r2SCAN+rVV10 run on Pd₄TeS [P6̄m2], m/n superlattice, m = 1, n = 1 finished: E_f = -0.2 eV atom⁻¹
DFT-PBEsol run on wolframite-type indium orthovanadate [P2/c] finished: E_f = -2.1 eV atom⁻¹
WC run on tungsten diboride [R3̄m] (remark: doubtful: it includes the strain energy of another functional's geometry) finished: E_f = -0.4 eV atom⁻¹
DFT-PBEsol run on Y₄PdAuPb₂ [Pm], m/n superlattice, m = 1, n = 1 finished: E_f = -0.7 eV atom⁻¹
DFT-HSE06 run on Y2CuAgO4 [P-6m2], 1 + 1 superlattice finished: E_f = -2.5 eV atom⁻¹
mBEEF run on MnIr₂Co [P4/mmm] (remark: doubtful: it includes the strain energy of another functional's geometry) finished: E_f = -0.1 eV atom⁻¹
DFT-r2SCAN run on La₂FeRuAl₆ [P4/mmm], m/n superlattice, m = 1, n = 1 finished: E_f = -0.4 eV atom⁻¹
DFT-r2SCAN run on Co2V2Se3S3 [P-1], 2 + 2 superlattice finished: E_f = -0.7 eV atom⁻¹